First-principles data

According to rev-vdW-DF2, TiSnSSe$_3$ [Cm, monoclinic] ((100) plane strained biaxially by +2%) has an electronic density of states near the Fermi level (within about 0.2 eV) of 0.368 states/eV per atom, a strain energy E$_s$ of 5.445 meV/atom and a ⟨σ$_∥$⟩ (tension positive) of 1.514 GPa.